Calculated properties

formula & symmetry & case & theory & result \\
\hline
La2AgBi & P4/mmm & neutral Ag-on-Bi antisite, 32-atom cell & DFT (PBEsol) & density of states within about 0.4 eV of the Fermi level 0.946 states/eV per atom \\
VPt3 & Pm-3m & Cr substituting for V, 1 in 8 & DFT (PBEsol) & density of states within about 0.4 eV of the Fermi level 1.005 states/eV per atom; spin polarisation near the Fermi level 61.97 %; net spin moment of the cell 11.23 μB; largest spin moment on one atom 3.131 μB \\